First-principles data

[r²SCAN] (111) Cu2RhGeSe4 surface (I-42m): surface energy = 0.33 J/m2
[r2SCAN+rVV10] W8Se11S14 (P-3), neutral tungsten monovacancy: change of the net moment by a vacancy = 0.00 μB
[r2SCAN+rVV10] Li2MgSiTe2Se2 (Pmn21): density = 3.77 g/cm³, energy above competing phases = 48 meV/atom, cohesive energy = 3.43 eV/atom
[r2SCAN+rVV10] CsV6Sn2Sb4 (C2/m): computed band gap = 0.00 eV